{"formula": "α-Al2O3", "sg": "R-3c", "case": "N–Cu defect pair (N(O)–Cu(i)), most stable geometry for each charge state", "xc": "DD-r2SCAN", "remark": "not checked against measurements", "relaxation volume (charge state +1, electron reservoir at the VBM) [Å3]": 11.7, "relaxation volume ΔV_rel of the +1 charge state, Fermi energy at the conduction band edge [Å3]": 19.8}
{"formula": "post-reaction complex for the gas-phase ligand metathesis TiI4 + Al(C2H5)3 → Ti(C2H5)I3 + Al(C2H5)2I", "case": "spin multiplicity 1", "xc": "r2SCAN-D4//ωB97X-D3(BJ)", "remark": "not checked against measurements", "enthalpy minus the summed enthalpies of the isolated reactants, all at 298 K [kJ/mol]": -59.4}
{"formula": "free-standing (100) slab of polar orthorhombic (Pca21) HfO2 with 6 cation layers", "case": "polar axis [001], NH occupying surface O sites at a coverage of 1 per 25 Å² on each face", "xc": "one-shot HSE06 on r2SCAN+rVV10 orbitals and geometries", "remark": "not checked against measurements", "surface energy per unit area (mean of both faces, relative to the crystal and free NH3 and H2O at 0 K) [J m-2]": 2.15, "energy above the monoclinic bulk (space group P21/c), with NH3 and H2O referenced to the free molecules at 0 K [meV per cation]": 638.2, "total energy of the corresponding bulk phase relative to the bulk m-phase (P21/c) [meV per cation]": 71.9, "reaction energy relative to the bare film per O replaced by NH, with NH3 consumed and H2O released (negative if favorable) [eV]": 0.984}
{"formula": "non-crystalline In–Ga–Zn oxide with [In]:[Ga]:[Zn] = 4:1:1", "case": "O atom (bonded to 3 In at 2.02 to 2.20 Å), melt-quench model no. 1, without defects", "xc": "DFT-r2SCAN", "remark": "such values missed their lab check; a learned potential made the glass", "NQCC C_Q for ¹⁷O [MHz]": 5.53, "electric-field-gradient (EFG) asymmetry η": 0.18}
{"formula": "Si", "sg": "Fd-3m", "case": "iron interstitial at the 90° Shockley partial, Burgers vector 1/6⟨112⟩, line along ⟨110⟩, glide plane (111), core structure: glide set, with the double-period reconstruction, one defect per 15.4 Å of line", "xc": "HSE06 on r2SCAN geometries", "remark": "the same calculation in r2SCAN missed its lab check", "segregation energy to the dislocation for charge state +1, sign chosen so that positive means attraction [eV]": 0.16, "segregation energy to the dislocation for charge state 0, sign chosen so that positive means attraction [eV]": 0.18}
{"formula": "the aqueous reaction H2SO4 + Si(OH)3(N(SiH3)2) → Si(OH)3(OS(O)2(OH)) + SiH3(NHSiH3)", "case": "undissociated molecules at 1 mol/L in pure water, no explicit solvent", "xc": "DLPNO-CCSD(T)/CBS//B3LYP-D4 plus ωB97M-V/SMD solvation", "remark": "checked against only a few measurements", "ΔG of reaction (25 °C) [kJ/mol]": -26.3}
{"formula": "transition state in the aqueous cleavage of the Si-O bond of Si(CH3)3-OSiH3 (a cluster model of a low-k organosilicate) by two HF", "case": "3 further explicit waters, etchant at 1 mol/L, its parts already together, direct path with no adduct; at this point: Si-F forms, Si-O breaks and 5 H transfers", "xc": "B3LYP-D4/C-PCM", "distance between the central Si and the leaving O [Å]": 1.982, "magnitude of the unstable-mode frequency [cm⁻¹]": 162, "interatomic distance r(Si-F) for the developing bond [Å]": 1.900, "angle θ between the incipient bond and the bond to the leaving group (LG) [deg]": 178}
{"formula": "cubic AlP", "case": "Sn substitutional on P (Sn(P)), charge state -1", "xc": "DFT-HSE06", "Sn–Al distance to the 4 nearest Al neighbors [Å]": 2.52, "radial force constant kr between Sn and each of its 4 nearest Al neighbours [eV/Å²]": 8.3}
{"formula": "4H-SiC", "case": "C-site vacancy (V(C)), 4H polytype, charge +2, on the C site with 4 Si at 1.89 Å, atom: C with 4 Si at 1.85 to 1.92 Å, 3.1 Å from the defect", "xc": "PBEsol ΔSCF on r2SCAN geometries", "remark": "such values missed their lab check", "C 1s core-level shift relative to the same site in the perfect crystal [eV]": 0.93, "C 1s core-level binding energy shift relative to the average over C sites in the perfect crystal [eV]": 0.95}
{"formula": "HfO2:Yb (Pca2₁, 6.25% cation-site substitution, 1.56% of O sites vacant for charge balance)", "case": "zero stress, single Hf30Yb2O63 SQS cell, homogeneous polarization switching with polar and spacer layers interchanged", "xc": "r2SCAN+rVV10", "remark": "another path to the same state is lower; 4f levels left out", "volume per cation site (TS) [Å3]": 35.50, "computed Eg (at the transition state) [eV]": 4.03}
{"formula": "the reaction CCHCHCCHC(C)O* → CCHCHCCHCC* + O* on Rh(211)", "xc": "rev-vdW-DF2", "remark": "not checked against measurements", "ΔE_rxn (species adsorbed separately) [eV]": -0.24}
{"formula": "the gas-phase dissociation ZrCl(NMe2)2 → ZrCl(NMe2) + NMe2", "xc": "B2GP-PLYP-D3(BJ)//ωB97X-D3(BJ)", "remark": "not checked against measurements; a ground state's spin is unsure", "dissociation energy at 0 K [eV]": 4.14}
{"formula": "TiN", "sg": "Fm-3m", "case": "O migration by the interstitial mechanism, under 1 bar of O2, as if the solution stayed dilute and no compound formed", "xc": "PBEsol + harmonic transition-state theory on rescaled r2SCAN geometries and vibrations", "remark": "not checked against measurements", "log₁₀ of the permeability Φ (atoms m⁻¹ s⁻¹) at 100 °C": -28.0, "log₁₀ of the permeability Φ (atoms m⁻¹ s⁻¹) at 400 °C": -7.7, "log₁₀ of the permeability Φ (atoms m⁻¹ s⁻¹) at 800 °C": 1.9}
{"formula": "substitutional N at the O site in a-InGaZnO with In:Ga:Zn = 2:2:1", "case": "O site with bonds to Ga (1.83, 1.99 Å) and In (2.14 Å) before defect formation, εF at the CBM, μ = ½E(N2) and ½E(O2)", "xc": "DD-PBE0", "remark": "a learned potential made the glass; not checked against measurements, and a related check on crystals missed; a single hole may be bound too weakly; one site in one model", "defect formation energy, q = 0 [eV]": 4.51}
{"formula": "the gas-phase dissociation ScCl3(NHMe2) → ScCl2(NHMe2) + Cl", "xc": "r2SCAN-D4//ωB97X-D3(BJ)", "remark": "not checked against measurements", "dissociation energy at 0 K [eV]": 5.42}
{"formula": "an isolated pair of neutral Na and Pt atoms", "case": "lowest electronic state found, classical scattering by the repulsive part of the potential, by centre-of-mass energy", "xc": "scalar-relativistic PBE0", "remark": "not checked against measurements", "transport cross-section σtr at E = 100 eV [Å²]": 3.64, "transport cross-section σtr at E = 300 eV [Å²]": 2.22, "transport cross-section σtr at E = 1000 eV [Å²]": 1.15, "transport cross-section σtr at E = 3000 eV [Å²]": 0.575}
{"formula": "a-InGaZnO4 (low density, 4.75 g/cc)", "case": "O atom (bonded to 3 In; 3.97 Å from the defect) at an O vacancy holding two H (charge 0; as two H on metals; the missing O was bonded to 2 In, 1 Ga and 1 Zn; nearest metals Zn at 2.0 Å, Ga at 2.4 Å, In at 2.5 Å, In at 2.5 Å and Ga at 3.3 Å)", "xc": "LAK on r2SCAN geometries", "remark": "such values missed their lab check; a learned potential made the glass", "NQCC C_Q for ¹⁷O [MHz]": 2.58}
{"formula": "neutral Lu atom interacting with a neutral Pt atom in vacuum", "case": "lowest of the calculated electronic states", "xc": "scalar-relativistic r2SCAN", "highest occupied molecular orbital energy at a separation of 1 Å [eV]": -3.44, "highest occupied molecular orbital energy at a separation of 1.1 Å [eV]": -3.33, "highest occupied molecular orbital energy at a separation of 1.2 Å [eV]": -3.20, "highest occupied molecular orbital energy at a separation of 1.3 Å [eV]": -3.28, "highest occupied molecular orbital energy at a separation of 1.4 Å [eV]": -3.32, "highest occupied molecular orbital energy at a separation of 1.5 Å [eV]": -3.36}
{"formula": "neutral Sr atom interacting with a neutral Cd atom in vacuum", "case": "lowest-lying state found, taken as positive with the positive pole at Cd", "xc": "scalar-relativistic r2SCAN", "dipole moment with the atoms 2.2 Å apart [D]": -2.32, "dipole moment with the atoms 2.4 Å apart [D]": -2.46, "dipole moment with the atoms 2.6 Å apart [D]": -2.73, "dipole moment with the atoms 2.8 Å apart [D]": 0.92, "dipole moment with the atoms 3 Å apart [D]": 0.62, "dipole moment with the atoms 3.25 Å apart [D]": 0.28}
{"formula": "amorphous gallium-zinc oxide (1:5 Ga:Zn)", "case": "Zn atom (bonded to 4 O; 3.60 Å from the defect) at an O vacancy (charge 0; the missing O was bonded to 4 Zn; nearest metals Zn at 1.5 Å, Zn at 1.6 Å, Zn at 2.3 Å, Zn at 2.4 Å and Zn at 3.6 Å)", "xc": "LAK on r2SCAN geometries", "remark": "such values missed their lab check; a learned potential made the glass; the sign means little, as η is near 1", "C_Q(⁶⁷Zn) [MHz]": 20.6}
{"formula": "Al-site vacancy at the Al2La(331) surface (C15, La-terminated)", "case": "non-reconstructed surface, lowest-γ termination", "xc": "DFT-r2SCAN", "remark": "not checked against measurements; uses lower magnetic states in which it wasn't relaxed; this ideal face wouldn't be stable in equilibrium", "effective formation energy, measured from the perfectly stoichiometric bulk crystal at 300 °C [eV]": 0.56}
{"formula": "the sublimation ZnCl2(s) → ZnCl2(g)", "case": "framework structure, space group I-42d, 2 formula units per primitive cell", "xc": "rev-vdW-DF2", "remark": "this method missed its lab check on differences between like compounds; probably too high, as the crystal has no thermal expansion or disorder", "entropy of sublimation at 298 K and 1 bar [J/(mol K)]": 165}
{"formula": "anatase (TiO2)", "case": "Na substitutional on Ti (Na(Ti))", "xc": "DD-RSH-CAM", "(+3/0) defect level above the top of the valence band [eV]": 1.87, "(+3/0) defect level below the bottom of the conduction band [eV]": 2.79, "(-2/-3) defect level above the top of the valence band [eV]": 2.05, "(-2/-3) defect level below the bottom of the conduction band [eV]": 2.61}
{"formula": "Mo(110) (clean surface)", "case": "triethylaluminium adsorbed on a full inhibitor layer of butanethiol (bound by BuSH → C4H9S* + ½ H2; 5.9 per nm²), less one molecule per cell,, simulation cell cross-section 1.54 nm²", "xc": "transition-state theory on optB88-vdW//r2SCAN+rVV10", "remark": "not checked against measurements; with estimated vibrations", "log10 of the rate constant for non-dissociative desorption in s⁻¹ at 150 °C": 9.4, "log10 of the rate constant for non-dissociative desorption in s⁻¹ at 250 °C": 11.0, "log10 of the rate constant for non-dissociative desorption in s⁻¹ at 350 °C": 12.0}
{"formula": "cubic diamond (C)", "case": "diffusion of the Ge(C)-V(C) complex, path: the lowest for long-range travel, charge -2", "xc": "DFT-PBEsol", "remark": "the same calculation in r2SCAN missed its lab check", "migration volume ΔVm = ∂Em/∂P [Å3]": 5.3, "dE_m/dε for in-plane biaxial strain, (001) plane (ε > 0 in tension, min. over orientations) [meV/%]": -438, "strain derivative of the migration barrier for biaxial strain in the (001) plane (tensile positive), maximum over orientations [meV/%]": 103, "minimum strain derivative of the migration barrier over orientations, uniaxial stress along [110] (tensile strain positive) [meV/%]": -216, "(∂Em/∂ε)_max over orientations, uniaxial stress along [110], tension positive [meV/%]": 283}
{"formula": "the gas-phase dissociation SiH3(NMe2)⁺ → SiH3 + NMe2⁺", "xc": "ωB97M-V//ωB97X-D3(BJ)", "remark": "not checked against measurements; a ground state's spin is unsure; the ion is taken intact, though it has a lower isomer", "energy of dissociation at 0 K [eV]": 4.59}
{"formula": "Ge", "sg": "Fd-3m", "case": "arsenic at a substitutional germanium site at the extrinsic stacking fault on the (111) plane, q = +1, with respect to the same defect in the bulk", "xc": "r2SCAN (VASP)", "remark": "not checked against measurements", "relative energy of the site with local cubic stacking at a distance of 1.2 Å from the middle of the fault [eV]": -0.009, "E_site at d = 2.0 Å from the fault center (hexagonal layer) [eV]": -0.031, "E_site at d = 4.5 Å from the fault center (hexagonal layer) [eV]": -0.026, "relative energy of the site with local cubic stacking at a distance of 5.3 Å from the middle of the fault [eV]": -0.012, "relative energy of the site with local cubic stacking at a distance of 8.6 Å from the middle of the fault [eV]": -0.002}
{"formula": "amorphous In2O3", "case": "O atom (bonded to 3 In; 3.59 Å from the defect) at an O vacancy holding two H (charge +2; as one H on metal and a hydroxyl; the missing O was bonded to 4 In; nearest metals In at 2.0 Å, In at 2.1 Å, In at 2.7 Å, In at 2.8 Å and In at 3.8 Å)", "xc": "DFT-r2SCAN", "remark": "not checked against measurements; a learned potential made the glass; without the cell's charged background, about 0.2 eV higher per unit of positive charge; with the core hole its sign may differ", "initial-state O 1s core-level binding energy shift relative to the O average in the defect-free film [eV]": -0.42, "O 1s binding energy shift in the initial-state approximation, relative to the same atom without the defect [eV]": 0.03}
{"formula": "intermetallic SrMg2Pd", "sg": "Cmcm", "case": "structure optimized with r2SCAN, axes chosen so that b > c > a", "xc": "DFT-PBEsol", "vF (Fermi-surface average) [×10⁵ m/s]": 6.21}
{"formula": "an isolated pair of neutral N and Tl atoms", "case": "lowest electronic state found, positive if the Tl end is positive", "xc": "scalar-relativistic r2SCAN", "dipole moment with the atoms 0.5 Å apart [D]": -2.07, "dipole moment with the atoms 0.6 Å apart [D]": -1.56, "dipole moment with the atoms 0.7 Å apart [D]": -1.53, "dipole moment with the atoms 0.8 Å apart [D]": -1.31, "dipole moment with the atoms 0.9 Å apart [D]": -0.75, "dipole moment with the atoms 1 Å apart [D]": 0.04}
{"formula": "cuprite (Cu2O)", "case": "vacancy–H defect pair (V(O)–H(i)), charge +1, D2d but nearly Td symmetry, local vibrational mode: the 2nd highest of 2", "xc": "PBEsol at r2SCAN's lattice", "remark": "the H fills the vacancy", "vibrational wavenumber in the harmonic approximation using a cell with 72 sites and a single k point [cm⁻¹]": 1226}
{"formula": "CH3 adsorbate on a clean RuAl(110) substrate", "case": "molecular adsorption, coverage 1.00 nm⁻²", "xc": "r2SCAN+rVV10", "d_min(C_ads-Ru_surf) [Å]": 2.28, "d_min(C_ads-Al_surf) [Å]": 2.26, "largest change in C-H bond length on adsorption [Å]": 0.047}